Simulation summary

Calculations on ordered Ge0.2Si0.8C in I-4 with GFN1-xTB (tight binding) (remark: doubtful) yield a m_e* of 0.41 m_0.